formula, system, method, remark, atomic spin population (Voronoi partitioning) [electrons], p-orbital spin population in the atom's PAW sphere [electrons], Nd↑ − Nd↓ in the atom's PAW sphere [electrons]
monoclinic HfO2, "defect pair of Mg at the Hf position and a Li interstitial defect, charge 0, spin 1/2, about C1 symmetry, nucleus: Hf with 7 O at 2.08 to 2.25 Å, 2.25 Å from the atom with the most spin", HSE, this charge is never the stable one, -0.011, -0.001, -0.011